DFT results

r2SCAN+rVV10 gives O replacing F (O_F) (2-fold site) in YCoF5 (space group C2/c) (1 out of 20) a net spin moment of the cell of 13 μB and a largest spin moment on one atom of 2.853 μB.
r²SCAN gives a neutral In-on-P antisite (In_P) (site 2 of 5) in In5AlP5Sb (space group P3m1) (supercell of 48 atoms) (remark: doubtful) a net spin moment of the cell of 0.222 μB and a largest spin moment on one atom of 0.043 μB.
LDA gives Cl substituting for Si (site 1 of 3) in orthorhombic BaSi2 (space group Pnma) (6.25% Cl) (remark: doubtful) a net spin moment of the cell of 0.335 μB and a largest spin moment on one atom of 0.024 μB.
mBEEF gives Ga replacing Sn (Ga_Sn) in Hf3Sn2S2Se8 (space group P-3m1) (1 out of 6) (remark: doubtful: the moment doesn't fit the electron count, so bands are partly filled on this k-mesh) a net spin moment of the cell of 0.746 μB and a largest spin moment on one atom of 0.172 μB.